Calculated properties

harmonic transition-state theory on r2SCAN+rVV10//rev-vdW-DF2 predicts that the surface step SiIOC(CH3)(CHC(CH3)(O))* → SiOC(CH3)(CHC(CH3)(O))* + I* on the Ni/Si-terminated NiSi(111) surface (remark: the same calculation in rev-vdW-DF2 missed its lab check on barriers; the surface itself rearranges) has a log10 of the reverse rate constant in s⁻¹ at 300 °C, per site at unit coverages of 3.8. harmonic transition-state theory on rev-vdW-DF2 predicts that the reaction Ti(cyclo[CCHCHCHCH])Cl3* → TiCl3* + cyclo[CCHCHCHCH]* on Si-terminated C54-TiSi2(111) (remark: this method missed its lab check on barriers; the surface itself rearranges) has a log10 of the reverse rate constant in s⁻¹ at 300 °C, per site at unit coverages of 6.3. harmonic transition-state theory on optB88-vdW//rev-vdW-DF2 predicts that the reaction H2O* + O* → 2 OH* on Co/Si-terminated CoSi(100) (remark: the same calculation in rev-vdW-DF2 missed its lab check on barriers) has a log10 of the reverse rate constant in s⁻¹ at 300 °C, per site at unit coverages of 8.0. harmonic transition-state theory on RPBE//rev-vdW-DF2 gives the reaction MoOCl3* → MoOCl2* + Cl* on Mo(111) (remark: it probably has a faster way to split; no saddle, as the path falls straight to the products; a reactant or product has no intact minimum; further bonds break past the saddle) a log10 of the reverse rate constant in s⁻¹ at 300 °C, per site at unit coverages of 1.9. harmonic transition-state theory on rev-vdW-DF2 gives the reaction RhCp(CO)2* → Rh(CO)2* + (Cp)* on Rh(211) (remark: this method missed its lab check on barriers; it probably has a faster way to split; no saddle was found on the path) a log10 of the reverse rate constant in s⁻¹ at 300 °C, per site at unit coverages of 10.2 and a log10 of the probability of reaction per surface impingement from the gas at 300 °C of 0.0. harmonic transition-state theory on optB88-vdW//rev-vdW-DF2 gives the reaction CCCC* → CCC* + C* on Si-terminated TaSi2(10-12) (remark: the same calculation in rev-vdW-DF2 missed its lab check on barriers; the surface itself rearranges; a lower minimum than the products' lies just after the saddle) a log10 of the reverse rate constant in s⁻¹ at 300 °C, per site at unit coverages of 2.5. harmonic transition-state theory on r2SCAN+rVV10//rev-vdW-DF2 predicts that the conversion of adsorbed Al(CH3)2 and adsorbed TiBr4 into adsorbed Al(CH3)2Br and adsorbed TiBr3 on Al-terminated Al3Ti(110) (remark: the same calculation in rev-vdW-DF2 missed its lab check on barriers; an adsorbate has partly split; may include the slab's own magnetism; the program warned about an electronic state; further bonds break past the saddle) has a log10 of the reverse rate constant in s⁻¹ at 300 °C, per site at unit coverages of 10.8. harmonic transition-state theory on rev-vdW-DF2 gives *AlHF → *AlF + *H on the Al/Co-terminated CoAl(110) facet (remark: this method missed its lab check on barriers) a log10 of the reverse rate constant in s⁻¹ at 300 °C, per site at unit coverages of 11.5. harmonic transition-state theory on r2SCAN+rVV10//rev-vdW-DF2 predicts that the splitting of adsorbed MoO2 into adsorbed MoO and one O adatom on the Si-terminated (112) face of tetragonal MoSi2 precovered with oxygen at an areal density of 12.1 atoms/nm² (surface cell area 1.24 nm²) (remark: the same calculation in rev-vdW-DF2 missed its lab check on clean surfaces' barriers; the surface itself rearranges; the layer rearranges into a higher form than its reference, and a lower one may exist; an adsorbed atom has sunk below the surface; the layer has a lower arrangement that the search missed; may include a further rebuilding of the surface; the products may have a lower form, or attract) has a log10 of the reverse rate constant in s⁻¹ at 300 °C, per site at unit coverages of 3.4. harmonic transition-state theory on optB88-vdW//rev-vdW-DF2 gives Rh(C2H5)F5(ads) → RhF5(ads) + C2H5(ads) on mixed-terminated (Al/Rh) RhAl(110) (remark: the same calculation in rev-vdW-DF2 missed its lab check on barriers; no saddle, as the path falls straight to the products; a reactant or product has no intact minimum; further bonds break past the saddle) a log10 of the reverse rate constant in s⁻¹ at 300 °C, per site at unit coverages of -6.3. harmonic transition-state theory on RPBE//rev-vdW-DF2 predicts that the reaction CH3* → CH2* + H* on Al-terminated RuAl(100) precovered with 7.4 CH3 per nm² (surface cell area 1.07 nm²) has a log10 of the reverse rate constant in s⁻¹ at 300 °C, per site at unit coverages of 4.9. harmonic transition-state theory on RPBE//rev-vdW-DF2 gives the formation of Mo(NH)* and HI* from Mo(HI)(NH)* on the Mo/N-terminated (001) facet of β-phase Mo2N (remark: the program warned about an electronic state) a log10 of the reverse rate constant in s⁻¹ at 300 °C, per site at unit coverages of 11.7. harmonic transition-state theory on RPBE//rev-vdW-DF2 gives the surface step TiF4* + H* → TiF3* + HF* on γ-TiAl(110) terminated by Al (remark: may include the slab's own magnetism) a log10 of the reverse rate constant in s⁻¹ at 300 °C, per site at unit coverages of 9.6. harmonic transition-state theory on RPBE//rev-vdW-DF2 gives *Al(CH3)3F → *Al(CH3)3 + *F on the Al/Ir-terminated IrAl(110) facet (remark: a bond is so stretched that an adsorbate may be little more than its pieces) a log10 of the reverse rate constant in s⁻¹ at 300 °C, per site at unit coverages of 1.3. harmonic transition-state theory on r2SCAN+rVV10//rev-vdW-DF2 gives surface decomposition of SiIOH* to SiOH* + I* on the Si termination of tetragonal-phase WSi2(112) (remark: the same calculation in rev-vdW-DF2 missed its lab check on barriers; a lower minimum than the products' lies just after the saddle) a log10 of the reverse rate constant in s⁻¹ at 300 °C, per site at unit coverages of 8.5. harmonic transition-state theory on rev-vdW-DF2 predicts that the reaction Al(CH3)3* + CuI* → Al(CH3)3I* + Cu* on the Al-terminated θ-CuAl2(001) surface (remark: this method missed its lab check on barriers; the surface itself rearranges; only an estimate, as no saddle converged; further bonds break past the saddle) has a log10 of the reverse rate constant in s⁻¹ at 300 °C, per site at unit coverages of 9.8. harmonic transition-state theory on r2SCAN+rVV10//rev-vdW-DF2 gives SiH3OC(CH3)(CHC(CH3)(O))* → SiH2OC(CH3)(CHC(CH3)(O))* + H* on Ir(211) (remark: the same calculation in rev-vdW-DF2 missed its lab check on barriers; a pose with a barely broken bond is lower; it probably has a faster way to split; the saddle is mainly another motion than the bond's breaking) a log10 of the reverse rate constant in s⁻¹ at 300 °C, per site at unit coverages of -5.6. harmonic transition-state theory on rev-vdW-DF2 predicts that the reaction cyclo[CH(SiI3)CHCHCHCH]* → (Cp)* + SiI3* on Sc/Si-terminated ScSi(010) (axes c < a < b) (remark: this method missed its lab check on barriers; the program warned about an electronic state; it probably has a faster way to split; only an estimate, as no saddle converged; a reactant or product has no intact minimum) has a log10 of the reverse rate constant in s⁻¹ at 300 °C, per site at unit coverages of -17.9. harmonic transition-state theory on optB88-vdW//rev-vdW-DF2 predicts that dissociation of adsorbed HCN into CH* and N* on Si-terminated CoSi2(111) (remark: the same calculation in rev-vdW-DF2 missed its lab check on barriers; the surface itself rearranges) has a log10 of the reverse rate constant in s⁻¹ at 300 °C, per site at unit coverages of 7.5. harmonic transition-state theory on optB88-vdW//rev-vdW-DF2 gives the HCl* + O* -> OH* + Cl* step on the Ru(0001) slab (remark: the same calculation in rev-vdW-DF2 missed its lab check on barriers) a log10 of the reverse rate constant in s⁻¹ at 300 °C, per site at unit coverages of 3.8. harmonic transition-state theory on optB88-vdW//rev-vdW-DF2 predicts that the reaction Nb(CH3)3Cl* → Nb(CH3)3* + Cl* on Si-terminated NbSi2(10-12) (remark: the same calculation in rev-vdW-DF2 missed its lab check on barriers; the surface itself rearranges; the barrier may be far too high, as the path may not begin at the reactant's lowest pose) has a log10 of the reverse rate constant in s⁻¹ at 300 °C, per site at unit coverages of 4.2. harmonic transition-state theory on rev-vdW-DF2 predicts that the reaction SiH3OC(CH3)(CHC(CH3)(O))* → acac* + SiH3* on Si-terminated IrSi(011) (axes b < a < c) (acac: acetylacetonate) (remark: this method missed its lab check on barriers; the path may rise further; it probably has a faster way to split; only an estimate, as no saddle converged; further bonds break past the saddle) has a log10 of the reverse rate constant in s⁻¹ at 300 °C, per site at unit coverages of -5.6 and a log10 of the probability of reaction per surface impingement from the gas at 300 °C of 0.0. harmonic transition-state theory on rev-vdW-DF2 predicts that the reaction chain-C6* → CCCCC* + C* on Al/Sc-terminated Al3Sc(111) (chain-C6: a chain of bare carbon atoms) (remark: this method missed its lab check on barriers; an adsorbed atom has sunk below the surface; the surface itself rearranges) has a log10 of the reverse rate constant in s⁻¹ at 300 °C, per site at unit coverages of -3.3.